DFT results

[r²SCAN] monoclinic HfO₂, Pd_Hf, net charge -2 e: Bader charge of Hf (one atom 4.5 Å from the defect's centre) = 2.63 e